DFT results

According to LDA, Pt7Ge (Fm-3m) (remark: doubtful: it includes the strain energy of another functional's geometry) has an E_f of -0.12 eV/atom.
According to HSEsol, Mg2Ge2NSb3 (C2) has a theoretical minimum direct band gap of 0.753 eV.
According to r2SCAN, ZnIn4P4Se (R3m) (keeping the ZnIn4P4S lattice) has a theoretical minimum direct band gap of 1.098 eV.
According to r2SCAN-L, Sc4RuAg3 (P4/mmm) has an E_f of -0.35 eV/atom.